Calculated properties

Q: What does DFT (r2SCAN) give for a V_O complex with 2 N replacing 2 neighboring O, near the a-SiO2/a-InGaZnO4 interface (within non-crystalline InGaZnO4, 6.4 Å from interface no. 1) (remark: one site in one model; one charge is only metastable; the defect moves or rebonds away from this site; a nearby site is lower; a lower state of another sort isn't counted; includes a wider rearrangement of the stack; an unsure charge correction; the same calculation in HSE06 missed its lab check)?
A: The +5/+4 CTL referenced to the VBM of amorphous InGaZnO4 is 3.67 eV.

Q: What does r2SCAN ΔSCF on r2SCAN+rVV10 geometries give for a C atom (bonded to 2 H, and to Cl and Si of the surface) of intact adsorbed CH2 on Cl-terminated Si(100)-(2×1) (one Cl per dimer atom) (adsorbed at an areal density of 0.85/nm²) (remark: not checked against measurements; at best metastable, as a reacted form is lower; less sure, as electrons probably drifted into a level that the hole pulls down)?
A: The C 1s core-level shift with respect to C bound to 4 H atoms in gaseous CH4 is 0.16 eV and the electronic relaxation part of the carbon 1s XPS shift, referenced to C attached to 4 H in CH4 vapour is -3.32 eV.

Q: What does r2SCAN+rVV10 give for the band of the C-H stretch of CH bonded to two C and Ru (the higher in wavenumber of 2 such; 5 modes per cell) at the reacting site after the step RuCp2 → Ru(C5H5)* + C5H5* on bare Ru(0001) (1.0 nm² cell) (remark: such values missed their lab check in r2SCAN+rVV10; the product may have lower forms)?
A: The min. harmonic freq. in the band is 3213 cm^-1 and the highest harmonic frequency in the band is 3240 cm^-1.

Q: What does DFT (r2SCAN) give for an ordered alloy with Si on 1 of 16 Cu sites in Cu [Fm-3m] (neutral Cu15Si cell of symmetry Im-3m, in tension along [110], other stresses relaxed)?
A: The transverse strain along [001] at 10% tensile strain is -10.7 %.

Q: What does r2SCAN+rVV10 give for a gain peak (mostly the wag of CH2 bonded to C and Si) in the infrared difference spectrum (after less before, reacting groups only, field normal to the surface, 20 cm-1 line width) of the step O-H* + Si(nPr)Cl3 → O-Si(nPr)Cl2* + HCl on hydroxylated α-Al2O3(0001) slab bearing 15.3 bridging OH per square nanometer of surface (cell area 1.4 nm²) (remark: such values missed their lab check in r2SCAN+rVV10; the product may have lower forms)?
A: The wave number (harmonic) is 1211 cm^-1.

Q: What does harmonic transition-state theory on RPBE//rev-vdW-DF2 give for the conversion of adsorbed BH3 and adsorbed fluorine into adsorbed BH2 and adsorbed HF on Pt(111) (remark: only an estimate, as no saddle converged)?
A: The log₁₀(k_−1/s⁻¹), reverse step, per site with θ = 1 for each reacting adsorbate, T = 300 °C is 3.4.

Q: What does HSE06 on r2SCAN geometries give for a Ga atom (neighbours O at 1.82, 1.83, 1.84 and 1.97 Å; nearest metal Ga at 3.07 Å; 2.31 Å from the defect) at interstitial H (charge +1; as a hydroxyl; nearest metals Ga at 2.3 Å, In at 2.6 Å, In at 2.6 Å, Ga at 2.7 Å and Ga at 2.7 Å) in amorphous indium gallium oxide with an atomic In:Ga ratio of 1:2 (remark: such values missed their lab check; a learned potential made the glass)?
A: The gallium-71 quadrupolar coupling C_Q is 26.1 MHz and the EFG asymmetry parameter η is 0.45.

Task: estimate the DFT (r2SCAN) result for zinc blende Zn0.67Mg0.33O with Si on 4.17% of the cation sites and compensating vacancies on 4.17% of the cation sites (stress-free, one quasi-random Zn28Mg16Si2O48 cell) (remark: not checked against measurements).
Answer: energy above the wurtzite phase 42.9 meV per formula unit